DFT results

Compound; Space group; System; Method; Remark; Result
elementary step AlH3(ads) + CuI(ads) → AlH3I(ads) + Cu(ads) on θ-CuAl2(101) (Al/Cu termination); -; -; rev-vdW-DF2; "this method missed its lab check; further bonds break past the saddle"; activation energy Ea (reference: reactants adsorbed separately) 0.29 eV
reaction Ru(C6H6)(chd)* → Ru(cyclo[CH2CHCHCHCHCH])(C6H6)* + H* on Al-terminated RuAl(100) precovered with 22.3 Ru per nm²; -; 1.61 nm² cell, chd: 1,3-cyclohexadiene; r2SCAN+rVV10//rev-vdW-DF2; "the same calculation in rev-vdW-DF2 missed its lab check on clean surfaces' barriers; the surface itself rearranges; may include the slab's own magnetism; an adsorbate's ring lies on the surface, and has nearly left its metal; it may split as it lands; the barrier may be far too high, as the path may not begin at the reactant's lowest pose; the saddle has no imaginary mode on a rigid slab; the program warned about an electronic state; the search may have missed a lower arrangement of the layer; DFT didn't follow the whole path"; Ea from the adsorbed reactant 1.39 eV
solid Fe(C6H4N)(C5H5) (C6H4N has SMILES [N-]=C=C1C=CC=C1); -; molecular crystal, space group P212121, 4 formula units per primitive cell; rev-vdW-DF2; -; "average Fe–C bond length 2.035 Å; shortest intermolecular nitrogen–hydrogen contact distance 2.50 Å; shortest intermolecular carbon–hydrogen contact distance 2.70 Å; shortest intermolecular nitrogen–carbon contact distance 3.27 Å"
β-Si3N4(10-10) with 4.5 NH2 and 4.5 NH per nm²; -; band of the scissor of NH2 bonded to Si (4 modes per cell) at the reacting site after the step N-H* + HfCl4 → N-HfCl3* + HCl, 1.3 nm² cell; PBEsol; "not checked against measurements; the product may have lower forms"; IR intensity per cell from the dynamic dipole normal to the surface 45 km/mol
melt-quenched amorphous InGaZnO4 (quench rate 3 K/ps); -; "O atom (bonded to 1 In and 3 Zn; 3.03 Å from the defect) at an O vacancy with one H 3.6 Å away (charge -1; as H on metal; the missing O was bonded to 2 In and 1 Zn; the metals nearest to the vacant site are Zn at 1.4 Å, Ga at 1.5 Å, In at 2.4 Å, Zn at 2.9 Å and Zn at 3.5 Å)"; LAK on r2SCAN geometries; "such values missed their lab check; a learned potential made the glass; metals trap two of the electrons, and in HSE06 such forms are almost never as stable as charge +1"; ¹⁷O NMR quadrupolar coupling parameter C_Q -2.28 MHz
(2×1)-reconstructed Si(100) surface with one Si–NH2 and one Si–H per dimer, all Si–NH2 on the same side of the row; -; "C atom (bonded to 2 H, C and Al; one of 3 alike) of intact adsorbed AlEt3, at a coverage of 0.85/nm²"; r2SCAN ΔSCF on r2SCAN+rVV10 geometries; its lab check passed, but had no case like this; EB(C 1s) (adsorbate-free surface E_vac = 0, calibrated to one experimental line) 287.25 eV
low quartz (silicon dioxide); -; lithium interstitial neighboring a carbon atom occupying an oxygen lattice site, total magnetic moment 2 μB for q = +1 and 1 μB for q = 0, metastable configuration at q = 0; HISS; "the pair isn't bound at some charges; such values missed their lab check"; "PL FWHM (0 K, electron capture, initial charge +1) 0.73 eV; full width at half maximum of the emission band at 0 K for hole capture at charge 0 0.71 eV"
a-InGaZnO (In:Ga:Zn = 1:4:1); -; "O atom (bonded to 1 In, 1 Ga and 1 Zn; 3.41 Å from the defect) at an O vacancy holding two H (charge +2; as one H on metal and a hydroxyl; the missing O was bonded to 1 In, 1 Ga and 1 Zn; nearest metals Ga at 2.0 Å, In at 2.2 Å, Zn at 2.2 Å, Ga at 3.2 Å and Ga at 3.8 Å)"; r2SCAN; "not checked against measurements; a learned potential made the glass; without the cell's charged background, about 0.2 eV higher per unit of positive charge; with the core hole its sign may differ"; "initial-state ΔBE(O 1s) vs. the O mean in the defect-free film -0.06 eV; ΔEB(O 1s, initial state) with respect to the same site in the defect-free cell 0.10 eV"
polar Pca2₁ phase of HfO2 with 12.5 cat.% Pr and compensating vacancies on 3.12% of O sites; -; σ = 0, Hf28Pr4O62 SQS (one configuration), homogeneous P reversal through P4_2/nmc; r2SCAN+rVV10; "not checked against measurements; the polar phase is strongly distorted; the tetragonal structure is distorted; the reversed state isn't stable"; barrier to reach the tetragonal phase 22.0 meV per formula unit
Si4O5N2/Si(001) interface; -; "N atom (bonded to 3 Si at 1.75 to 1.88 Å; 2.9 Å from the defect's centre; 2.0 Å into the amorphous Si4O5N2 from the interface) at an N vacancy (charge 0; spin moment 1 μB; 1.6 Å into the amorphous Si4O5N2 from the interface) in a stack"; PBEsol ΔSCF on HSE06 geometries; "atoms' shifts narrowly missed their lab check; one small model of the interface; the mean of any spin-split line; the carrier is trapped on other atoms nearby"; ΔEB(N 1s) relative to the same atom in the defect-free system 0.07 eV
dimolybdenum carbide (Mo2C); Pbcn; germanium atom occupying a carbon lattice site; r2SCAN; not checked against measurements; defect formation energy of dissolved Ge, carbon chemical potential from diamond, Ge from its bulk 4.29 eV
ZrO2(-111) (monoclinic, clean surface); -; "surface Zr atom (bonded to 6 O, and to Cl of the adsorbate; 1.3 Å below the adsorbate-free surface's top heavy atom; one of 3 alike) beside intact adsorbed TiCl4, at a coverage of 0.75/nm²"; HSE06 ΔSCF on r2SCAN+rVV10 geometries; "its lab check passed, but had no case like this; less sure for a transition metal in a compound"; EB(Zr 3d5/2) − EB(substrate Zr 3d5/2) 0.09 eV
clean W(110) + 7.1 F/nm²; -; recoil ejection of WF from the surface, outward-normal kick to the whole WF group incl. shared ligands, 10 W-W, 1 W-F and 1 F-W bonds to the surface, W 1.55 Å below the highest atom, 0.85 nm² cell, 0 K, single trajectory at 11.99 eV recoil; r2SCAN molecular dynamics; -; "restoring force on the WF group at t = 16.02 fs 4.40 eV/Å; restoring force on the WF group at t = 33.33 fs 4.39 eV/Å; restoring force on the WF group at t = 51.21 fs 3.45 eV/Å; restoring force on the WF group at t = 74.23 fs 3.60 eV/Å; restoring force on the WF group at t = 100.27 fs 2.85 eV/Å; restoring force on the WF group at t = 134.67 fs 2.23 eV/Å"
tetragonal (P42/nmc) ZrO2:Gd with Gd at a cation-site fraction of 12.5% and compensating V_O at an O-site fraction of 3.12%; -; εxx = εyy = 0% referred to the polar phase's (111) plane, this phase's own lowest-energy orientation, one SQS realization, Zr28Gd4O62; r2SCAN; "the same calculation in r2SCAN+rVV10 missed its lab check; a more distorted form of the stress-free polar phase is lower; the tetragonal cell is distorted, and is tetragonal only on average"; relative energy with respect to the ferroelectric Pca2_1 film -41.9 meV per formula unit
gas-phase dissociative ionization e⁻ + CrO2(OEt)2 → CrO(OEt)2⁺ + O + 2 e⁻; -; -; r2SCAN-D4//ωB97X-D3(BJ); "not checked against measurements; the double hybrid and the other functionals disagree"; 0 K thermochemical threshold energy 12.95 eV
Si–H bond-breaking reaction of SiH(GeH3)F–H, a cluster model for SiGe, with OH⁻(aq); -; microsolvated by 3 extra waters, 1 mol/L etchant, associative route; r2SCAN-D4/SMD//B3LYP-D4; "this method missed its lab check; rough, as its top isn't a saddle"; "effective activation Gibbs energy at 25 °C (maximum rise above the lowest preceding minimum, reactants included) 32.7 kJ mol⁻¹; log₁₀(k_TST/s⁻¹) per bond (25 °C, [etchant] = 1 M) 7.1"